Computed values

r2SCANh predicts that NaKO (space group P4/nmm, no. 129) has a magnetization M of 0.00 μB/atom.
r2SCAN+U predicts that MnRb2Br5 (space group P4/mmm, no. 123) has a magnetization M of 0.25 μB/atom.
r2SCAN+U gives WInSr2O6 (space group P21/c, no. 14) a magnetization M of 0.10 μB/atom.
DFT-PBE gives MoLi2O4 (space group R3, no. 146) a magnetization M of 0.00 μB/atom.
DFT (r2SCAN) gives Ba4Na9O (space group R3, no. 146) a magnetization M of 0.00 μB/atom.
r2SCAN+rVV10 predicts that CoGeO3 (space group C2/c, no. 15) has a magnetization M of 0.00 μB/atom.
DFT (r2SCAN) gives Ir2CsSbAs (space group I4mm, no. 107) a magnetization M of 0.00 μB/atom.
r2SCAN+rVV10 gives vacancy-ordered double perovskite Cs2TeCl6 (space group Fm-3m) a magnetization M of 0.00 μB/atom.
DFT (r2SCAN) gives Sn3PdRu5Mg3 (space group I-4m2, no. 119) a magnetization M of 0.00 μB/atom.
DFT (r2SCAN) gives ZrZnAl (space group Imma) (remark: the magnetic order is undecided) a magnetization M of 0.00 μB/atom.
DFT (r2SCAN) predicts that TiHfN2 (space group P4/nmm, no. 129) has a magnetization M of 0.00 μB/atom.
r2SCAN+D4 predicts that NCl5 (space group R3m, no. 160) has a magnetization M of 0.00 μB/atom.
HSE06+D3 predicts that delta-GaSe (space group P63mc, no. 186) has a magnetization M of 0.00 μB/atom.
DFT (r2SCAN) predicts that CrLaO4Cl (space group C2/m, no. 12) has a magnetization M of 0.00 μB/atom.
r2SCAN+rVV10 gives SrLiF3 (space group Pnma, no. 62) a magnetization M of 0.00 μB/atom.
r2SCAN+D4 gives S4N2F4 (space group C2/m, no. 12) a magnetization M of 0.00 μB/atom.
r2SCAN+rVV10 predicts that Zr2ICl5 (space group Amm2, no. 38) has a magnetization M of 0.00 μB/atom.
r2SCAN+rVV10 predicts that PdRuF7 (space group P-1) has a magnetization M of 0.00 μB/atom.
r2SCAN+U gives WNaF6 (space group Immm, no. 71) (remark: the magnetic order is undecided) a magnetization M of 0.12 μB/atom.
DFT (r2SCAN) predicts that Ce2SrBaO6 (space group P21/m, no. 11) has a magnetization M of 0.00 μB/atom.
DFT (r2SCAN) predicts that ZrCu2BaS4 (space group Pc, no. 7) has a magnetization M of 0.00 μB/atom.
DFT-PBE predicts that PtB (space group R-3m, no. 166) has a magnetization M of 0.00 μB/atom.
r2SCAN+rVV10 gives Rb3Ru2F9 (space group R3m) a magnetization M of 0.00 μB/atom.
DFT-PBE gives Na2BeCl4 (space group Fd-3m) a magnetization M of 0.00 μB/atom.